## NbWO5 (#107)
PET-OMat-S (machine-learned potential) results
remark: without LO-TO splitting
highest optical phonon frequency at Γ: 920 1/cm